Computed values

| Crystal | Space group | Method | Formation energy per atom [eV/atom] |
|---|---|---|---|
| Ta3W3Li4 | Amm2 | r2SCAN | 0.53 |